Computed values

PdCa2 (space group #140) / PBEsol (remark: without LO-TO splitting) / highest phonon wavenumber at q = 0 (without LO–TO splitting) 203 cm^-1
Ru2Mn2YLaP4 (space group #21) / HSE06 (remark: without LO-TO splitting) / highest phonon wavenumber at q = 0 (without LO–TO splitting) 466 cm^-1
AgCuCa10 (space group #139), -1.2% biaxial strain in the (110) plane / r²SCAN (remark: without LO-TO splitting) / highest phonon wavenumber at q = 0 (without LO–TO splitting) 186 cm^-1
InGaSSe (space group P63mc), +2.25% shear strain between [1-100] and [0001] / rVV10 (remark: without LO-TO splitting) / highest phonon wavenumber at q = 0 (without LO–TO splitting) 286 cm^-1
Sr2Cu2Ag (space group Immm) / PET-OMAD-S (machine-learned potential) (remark: without LO-TO splitting) / highest phonon wavenumber at q = 0 (without LO–TO splitting) 177 cm^-1
BeMgGe2As4 (space group #82) / PBEsol (remark: without LO-TO splitting) / highest phonon wavenumber at q = 0 (without LO–TO splitting) 483 cm^-1
Cs2GeCl5I (space group #107), +1.5% biaxial strain in the (110) plane / PBEsol (remark: without LO-TO splitting) / highest phonon wavenumber at q = 0 (without LO–TO splitting) 296 cm^-1
Bi6S2Se2Te5 (space group #12) / rVV10 (remark: without LO-TO splitting) / highest phonon wavenumber at q = 0 (without LO–TO splitting) 215 cm^-1
NaGaO2 (space group R-3m) / PBEsol (remark: without LO-TO splitting) / highest phonon wavenumber at q = 0 (without LO–TO splitting) 552 cm^-1
In2Al4P5Bi (space group P3m1) / PBEsol (remark: without LO-TO splitting) / highest phonon wavenumber at q = 0 (without LO–TO splitting) 431 cm^-1
PbLaO2Cl (space group #107) / SevenNet-l3i5 (machine-learned potential) (remark: without LO-TO splitting) / highest phonon wavenumber at q = 0 (without LO–TO splitting) 431 cm^-1
Al4Ba2Si3As (space group #115) / PET-MAD-S 1.6 (machine-learned potential) (remark: without LO-TO splitting) / highest phonon wavenumber at q = 0 (without LO–TO splitting) 326 cm^-1